First-principles data

monoclinic In<sub>2</sub>GaAlN<sub>2</sub>P<sub>2</sub> (Pm, #6) by PET-OMAD-S (machine-learned potential) => energy of mixing from Ga3AlN2P2 and In3AlN2P2 in the R3m structure -10.21 meV/atom